DFT results

compound, space group, case, theory, minimum optical phonon frequency ω_min at the Γ point (imaginary modes negative) [1/cm]
InGaN2, P3m1, at 9 GPa, PET-OMAD-S (machine-learned potential), 91.06